Computed values

Calculations on a gain peak (mostly the antisymmetric C-H stretch of CH3 bonded to Ga) in the infrared difference spectrum (after less before, reacting groups only, field normal to the surface, 20 cm-1 line width) of the step O-H* + GaMe3 → O-GaMe2* + CH4 on hydroxylated α-cristobalite SiO<sub>2</sub>(101) (single silanols, 4.9 OH/nm²) (1.6 nm² cell) with r2SCAN+rVV10 (remark: not checked against measurements; the product may have lower forms) yield an IR intensity increase ΔI per cell, as one line of the same peak height of 8.2 km/mol.
Calculations on a gain peak (mostly the antisymmetric stretch of H bonded to B and Ge) in the infrared difference spectrum (after less before, reacting groups only, field normal to the surface, 20 cm-1 line width) of the step B2H6(g) → BH3* + BH3(g) (at the two atoms of one dimer (bare Ge and bare Ge)) on otherwise H-covered Si(001)-2×1, with its top layer of Ge (2.4 nm² cell) with r2SCAN+rVV10 (remark: not checked against measurements; this method's intensities are noisy on Si and Ge, and weak ones by twofold or more; the product may have lower forms) yield an IR intensity increase ΔI per cell, as one line of the same peak height of 8.5 km/mol.